ScHfTe3 (P3m1) was studied in DFT-r2SCAN, where its shear modulus G equals 14 GPa and its Young's modulus (Y) equals 35 GPa.

Within Boltzmann equation in r2SCAN+U, molybdenum sesquioxide (R-3c) (temperature: 300) (remark: without scattering by spins) is found to have an orientation-averaged phonon thermal conductivity at room temperature from r²SCAN+U Boltzmann transport calculations of 29.98 W m-1 K-1, a lattice thermal conductivity along the least conductive direction at room temperature (r2SCAN+U) of 24.4 W m-1 K-1 and a κ_L,max/κ_L,min at room temperature from the r²SCAN+U phonon BTE of 1.68.

Th2CH2 (P-3m1) (spin-orbit: if heavy) was studied in Ziman's formula (on r2SCAN's electron-phonon coupling, with PBEsol's spin-orbit correction), where its phonon-limited TCR at room temperature (r2SCAN, including any SOC correction) equals 0.427 % per K.

Ba4BrI3K8SSe11Y4 (Pm) was studied in DFT-r2SCAN, where its volume per atom equals 33.8 Å³/atom.

Within Boltzmann equation in PET-MAD, on a structure that the potential relaxed and DFT didn't, the magnesium zinc arsenide Mg3Zn3As4 (I213) (temperature: 300) is found to have an average phonon thermal conductivity at room temperature from Boltzmann transport with an ML potential of 2.00 W m-1 K-1, a highest principal lattice thermal conductivity at room temperature from the Peierls–Boltzmann equation with a machine-learned force field of 2.00 W m-1 K-1, a lowest directional lattice thermal conductivity at room temperature from the Boltzmann transport equation with a machine-learning interatomic potential of 2.00 W m-1 K-1, a lattice thermal conductivity anisotropy ratio κ_max/κ_min at room temperature (BTE, machine-learned potential) of 1.00, a directionally averaged lattice thermal conductivity κ_L of the isotopically pure crystal at room temperature from the phonon BTE with an ML potential of 2.01 W m-1 K-1 and an average phonon linewidth-to-frequency ratio at room temperature from the Boltzmann transport equation with a machine-learned interatomic potential of 2.67 %.

intermetallic Au4Al3 (Im-3m) was studied in DFT-r2SCAN, where its magnetic moment equals 0.00 μB/atom.

LiMgAs (F-43m) was studied in DFT-r2SCAN, where its magnetic moment equals 0.00 μB/atom.

C4LiNb5O2 (P-3m1) was studied in DFT-r2SCAN, where its shear modulus G equals 122 GPa and its Young's modulus (Y) equals 306 GPa.